r²SCAN+rVV10 predicts that NaInI2 in R-3m has a ΔH_f of -0.95 eV/atom.
r²SCAN+rVV10 gives monoclinic CsAlS2 in C2/c, monoclinic a ΔH_f of -1.56 eV/atom.